DFT results

DFT (r2SCAN) gives a N substitutional on O in indium gallium zinc oxide (InGaZnO$_{4}$) [P2/m, #10] (cations ordered, energetically most favourable configuration at each charge) (remark: not checked against measurements) a charge-state -1 relaxation volume, Fermi level pinned to the valence band edge of 0.7 Å³, a relaxation volume for q = -1, E$_{F}$ at the CBM of -2.4 Å³, a dE_f/dε_∥ ((001) biaxial strain, tension positive, charge state -1, E$_{F}$ = E$_{VBM}$) of -63 meV/% and a dE_f/dε (uniaxial stress ∥ [100], tensile ε > 0, q = -1, E$_{F}$ = E$_{VBM}$) of -16 meV/%.